fragmentation of surface-bound CNH into surface-bound NH and a carbon adatom on the (001) face of beta-Mo2N terminated by molybdenum and nitrogen by harmonic transition-state theory on optB88-vdW//rev-vdW-DF2 (remark: the same calculation in rev-vdW-DF2 missed its lab check on barriers; the saddle has no imaginary mode on a rigid slab) → common logarithm of the rate constant of the back reaction in s⁻¹ per site, at 300 °C and unit coverages -9.2
reaction Ru(EtCp)(dmpd)* → Ru(cyclo[C(CHCH3)CHCHCHCH])(dmpd)* + H* on Ru(0001), dmpd: 2,4-dimethylpentadienyl by harmonic transition-state theory on rev-vdW-DF2 (remark: this method missed its lab check on barriers) → common logarithm of the rate constant of the back reaction in s⁻¹ per site, at 300 °C and unit coverages -13.9, log10 of the probability of reaction per surface impingement from the gas at 300 °C 0.0
reaction Ni(CH2CHCH2)(Cp)* → Ni(cyclo[CCHCHCHCH])(CH2CHCH2)* + H* on Al/Ni-terminated NiAl(110) precovered with 12.8 Al per nm², supercell area of 0.94 nm² by harmonic transition-state theory on RPBE//rev-vdW-DF2 (remark: the surface itself rearranges; an adsorbed state may be short-lived) → common logarithm of the rate constant of the back reaction in s⁻¹ per site, at 300 °C and unit coverages -1.4
reaction Si2H6* + Br* → SiH3SiH2* + HBr* on Si-terminated C54-TiSi2(111) precovered with 8.8 Br per nm², supercell area of 1.36 nm² by harmonic transition-state theory on RPBE//rev-vdW-DF2 (remark: the surface itself rearranges; an adsorbed state may be short-lived; the layer rearranges into a higher form than its reference, and a lower one may exist; the layer has a lower arrangement that the search missed; the barrier may be too high, as the path starts above the reactants' lowest state; the layer rearranges into a lower form than its reference; the search may have missed a lower arrangement of the layer; may include a further rebuilding of the surface; the layer is metastable) → common logarithm of the rate constant of the back reaction in s⁻¹ per site, at 300 °C and unit coverages 3.4
reaction Al(iPr-amd)Cl* → AlCl* + iPr-amd* on Al/Co-terminated CoAl(110), iPr-amd: N,N'-diisopropylacetamidinate by harmonic transition-state theory on RPBE//rev-vdW-DF2 → common logarithm of the rate constant of the back reaction in s⁻¹ per site, at 300 °C and unit coverages 10.6
decomposition of surface-bound CHNH to surface-bound CH and NH on silicon-terminated TaSi2(10-12) by harmonic transition-state theory on RPBE//rev-vdW-DF2 (remark: the surface itself rearranges) → common logarithm of the rate constant of the back reaction in s⁻¹ per site, at 300 °C and unit coverages -2.3
reaction AlH(acac)* → Al(acac)* + H* on Al/Ir-terminated IrAl(110), acac: acetylacetonate by harmonic transition-state theory on r2SCAN+rVV10//rev-vdW-DF2 (remark: the same calculation in rev-vdW-DF2 missed its lab check on barriers) → common logarithm of the rate constant of the back reaction in s⁻¹ per site, at 300 °C and unit coverages 11.4
SiH2OH* → SiH2* + OH* on the Si-terminated (10-11) surface of hexagonal MoSi2 by harmonic transition-state theory on RPBE//rev-vdW-DF2 → common logarithm of the rate constant of the back reaction in s⁻¹ per site, at 300 °C and unit coverages 11.0
reaction AlH2(acac)* → AlH(acac)* + H* on Ir(111), acac: acetylacetonate by harmonic transition-state theory on optB88-vdW//rev-vdW-DF2 (remark: the same calculation in rev-vdW-DF2 missed its lab check on barriers) → common logarithm of the rate constant of the back reaction in s⁻¹ per site, at 300 °C and unit coverages 12.1, log10 of the probability of reaction per surface impingement from the gas at 300 °C 0.0
the reaction Si2H6* + F* → SiH3SiH2* + HF* on Si-terminated MnP-type RhSi(011) (axes b < a < c) by harmonic transition-state theory on optB88-vdW//rev-vdW-DF2 (remark: the same calculation in rev-vdW-DF2 missed its lab check on barriers; an adsorbate has partly split; the barrier may be far too high, as the path may not begin at the reactant's lowest pose; probably too high; only an estimate, as no saddle converged) → common logarithm of the rate constant of the back reaction in s⁻¹ per site, at 300 °C and unit coverages 10.0
the reaction Al(CH3CH(CH2)CH3)2(CH2CHCH2)* → Al(CH3CH(CH2)CH3)2* + CH2CHCH2* on Al/Rh-terminated RhAl(110) by harmonic transition-state theory on rev-vdW-DF2 (remark: this method missed its lab check on barriers; the barrier may be far too high, as the path may not begin at the reactant's lowest pose; the path may not begin at the reactant's pose; no saddle was found on the path) → common logarithm of the rate constant of the back reaction in s⁻¹ per site, at 300 °C and unit coverages 4.6, log10 of the probability of reaction per surface impingement from the gas at 300 °C 0.0
MoF6* + Si* → MoF5* + SiF* step on the (110) surface of Mo by harmonic transition-state theory on rev-vdW-DF2 (remark: this method missed its lab check on barriers; only an estimate, as no saddle converged; further bonds break past the saddle) → common logarithm of the rate constant of the back reaction in s⁻¹ per site, at 300 °C and unit coverages -9.8